Q: What does r²SCAN+rVV10 give for Re3/Ag(111) (most stable of the structures adsorbed flat)?
A: The shortest Re-Re distance in the cluster is 2.31 Å, the closest contact with a surface Ag atom is 2.72 Å, the sum of the Bader charges of the cluster atoms is 0.29 e, the Σm_Hirshfeld over the cluster atoms (spin only) is 3.3 μ_B and the cluster/support interaction energy with the isolated cluster kept at its adsorbed geometry (positive for attraction) is 6.37 eV.

Task: estimate the r²SCAN+rVV10 result for a 2-atom Re cluster on clean beta-phase Si3N4(0001) (most stable 3D or vertical isomer) (remark: the surface is metastable, as it has a lower form).
Answer: shortest Re-Re distance in the cluster 2.16 Å, closest contact with a surface N atom 2.14 Å, sum of the Bader charges of the cluster atoms 0.93 e, Σm_Hirshfeld over the cluster atoms (spin only) 2.4 μ_B and cluster/support interaction energy with the isolated cluster kept at its adsorbed geometry (positive for attraction) 7.23 eV